Compound  Symmetry  Case  Method  Remark  Result
otherwise hydrogen-covered Si$_{0.5}$Ge$_{0.5}$(001)-(2×1) surface, epitaxially strained to the Si lattice parameter (−2.0%)  -  reaction Ge2H6(g) → GeH3* + GeH3* (dissociative adsorption; GeH3 goes to the Si atom and GeH3 to the Ge atom) at the two atoms of one dimer (bare Si and bare Ge), 2.36 nm² cell  r²SCAN+rVV10  one random arrangement of the alloy; other bonds change too; the product isn't quite the equation's  zero-point correction to the reaction energy (from the separated reactants to the product) -0.02 eV
substitutional F at the O site in a-InGaZnO with In:Ga:Zn = 2:3:1  -  at an O site originally bonded to Ga at 1.86 Å, In at 2.05 Å, Ga at 2.23 Å  r²SCAN  a learned potential made the glass; not checked against measurements; one site in one model; may include the glass's own relaxation  transition level below conduction band (+1/-1) -0.36 eV
amorphous SiO$_{2}$ capped with amorphous Al$_{2}$O$_{3}$  -  interstitial H (charge -1; 1.5 Å into the amorphous Al2O3 from the interface; nearest its centre are H at 0.0 Å, Al at 1.7 Å and Al at 1.9 Å) in a stack  PBEsol on HSE06 geometries  atoms' shifts narrowly missed their lab check; one small model of the interface  initial-state Si 2p binding-energy shift caused by the defect (one atom 3.1 Å from the defect's centre) -0.60 eV; initial-state O 1s binding-energy shift caused by the defect (one atom 3.1 Å from the defect's centre) -0.46 eV; initial-state Al 2p binding-energy shift caused by the defect (one atom 3.2 Å from the defect's centre) -0.42 eV; initial-state O 1s binding-energy shift caused by the defect (one atom 3.2 Å from the defect's centre) -0.44 eV
bare Rh(111)  -  surface Rh atom (bonded to 9 Rh, and to F of the adsorbate; level with the adsorbate-free surface's top heavy atom; one of 3 alike) beside adsorbed atomic F, coverage 1.01 per nm²  r²SCAN on r²SCAN+rVV10 geometries  -  Bader charge of Rh (ground state) 0.13 e; Bader charge of Rh (with the core hole, counting its charge) 0.00 e
the gas-phase dissociative electron attachment e⁻ + OsOF3 → OsF3⁻ + O  -  -  B2GP-PLYP-D3(BJ)//ωB97X-D3(BJ)  not checked against measurements  thermochemical threshold energy at 0 K 2.97 eV
amorphous HfO2 with 6.7 OH per nm²  -  HfI4 adsorbed on a full inhibitor layer of (dimethylamino)trimethylsilane (bound by SiMe3(NMe2) + H* → SiC3H9* + C2H7N; 2.5 per nm²), less one molecule per cell,, 1.19 nm² cell  r²SCAN+rVV10  it binds more strongly between the inhibitors; one patch of a glass that a learned potential made  shortest distance from the molecule's I to the surface's Hf 3.11 Å; shortest distance from the molecule's Hf to the surface's O 2.13 Å; height of the precursor's Hf above the undisturbed layer's top heavy atom -2.0 Å; net Bader charge of the adsorbed molecule 0.03 e
Ta(NtBu)(NEt2)3 adsorbed on bare NiSi(010), in the setting Pnma, whose b is the shortest axis  -  coverage 0.44 per nm², intact  rev-vdW-DF2  not checked against measurements; the thin slab distorts; the surface is metastable, as it has a lower form  adsorption energy (negative if bound) -1.80 eV
indium gallium zinc oxide  #10  Zn–Zn complex (ZnGa–ZnGa), Ga and Zn ordered in rows, charge 0, spin 1, about C2h symmetry, nucleus: In with 6 O at 2.15 to 2.21 Å, 4.62 Å from the atom with the most spin, mean of 4 alike  HSE06  the isotropic part lacks core polarization  isotropic ¹¹⁵In hyperfine coupling a -6.71 MHz; axial ¹¹⁵In hyperfine coupling b (A∥ = a + 2b) 0.23 MHz